## monoclinic GaAlO3 (space group C2/m)
optB88-vdW results
remark: doubtful: it includes the strain energy of another functional's geometry
formation energy from the elements: -2.7 eV/atom

## Hf5S3Se7 (space group P3m1)
DFT (LDA) results
formation energy from the elements: -1.4 eV/atom

## CaF2 (space group Fm-3m)
DFT-PBEsol results
formation energy from the elements: -3.9 eV/atom
lab value: formation enthalpy = -1219.6 kJ/mol (fluorite, 298 K)

## tetragonal ordered Sc0.6In0.4N (space group I4/mmm, tetragonal)
DFT (r2SCAN) results
remark: doubtful: it includes the strain energy of another functional's geometry
formation energy from the elements: -1.3 eV/atom

## Hf2VN3 (space group P-3m1)
PET-MAD-S 1.6 (machine-learned potential) results
formation energy from the elements: -1.7 eV/atom

## wurtzite InSb (space group P63mc)
revTPSS results
remark: doubtful: it includes the strain energy of another functional's geometry
formation energy from the elements: 0.0 eV/atom
lab value: InSb (F-43m): formation enthalpy = -30.5 kJ/mol (298.15 K)

## tetragonal O6Pb2SnTi (space group P4/mmm, tetragonal)
DFT (LDA) results
formation energy from the elements: -2.2 eV/atom

## PbSn (space group I-4m2)
DFT-PBE results
formation energy from the elements: 0.1 eV/atom

## LiNa2SbI6 (space group P4/m)
SevenNet-l3i5+D3(BJ) (machine-learned potential) results
formation energy from the elements: -1.0 eV/atom

## KScTi2O6 (space group Amm2)
PW91 results
remark: doubtful: it includes the strain energy of another functional's geometry
formation energy from the elements: -3.0 eV/atom

## trigonal copper(I) iodide (CuI) (space group P3m1, trigonal)
PET-OMat-S (machine-learned potential) results
remark: doubtful: it includes the strain energy of another functional's geometry
formation energy from the elements: -0.2 eV/atom
lab value: CuI (marshite, F-43m): formation enthalpy = -67.8 kJ/mol, or -0.351 eV/atom (298 K)

## hexagonal Al3Cu3Ir2 (space group P-6m2, hexagonal)
MACE-MPA-0 (machine-learned potential) results
formation energy from the elements: -0.3 eV/atom

## beta-Ge3N4 (space group P63/m)
SevenNet-l3i5 (machine-learned potential) results
formation energy from the elements: -0.1 eV/atom
lab value: Ge3N4 (phase not stated): formation enthalpy = -61.9 kJ/mol (298 K)

## trigonal HfPtSe4 (space group P-3m1, trigonal)
PBE+D3(BJ) results
formation energy from the elements: -0.8 eV/atom

## rock-salt RbCl (space group Fm-3m)
DFT-PBEsol results
formation energy from the elements: -2.0 eV/atom
lab value: formation enthalpy = -430.4 kJ/mol, or -2.23 eV/atom (rock-salt, 298 K)

## Co2RuNi (space group P-6m2)
RPBE results
remark: not the ground state; doubtful: it includes the strain energy of another functional's geometry
formation energy from the elements: 0.1 eV/atom